Q: What does r²SCAN+rVV10 give for the Ti-terminated 211 MAX-structured Ti2SC (0001)–tantalum (110) interface?
A: The separation work is 4.42 J/m², the W_adh (upper limit 2 × metal surface energy) is 4.42 J/m², the θ_c is 57 degrees and the interface spacing is 2.52 angstrom.

Task: estimate the r²SCAN+rVV10 result for a film of TaNi3 (001) on molybdenum diselenide (0001) (remark: this method failed a lab check: work of separation).
Answer: ideal work of separation (W_sep) 1.24 J/m²

Task: estimate the r²SCAN+rVV10 result for P63/mmc Lu(10-11) on C2/c Y2SiO5(10-1) (remark: this method failed a lab check: work of separation).
Answer: ideal work of separation (W_sep) 1.93 J/m²

Task: estimate the r²SCAN+rVV10 result for I41/amd Mo2N(001) on Cmc21 BaZnF4(010) (remark: this method failed a lab check: work of separation).
Answer: ideal work of separation (W_sep) 0.68 J/m²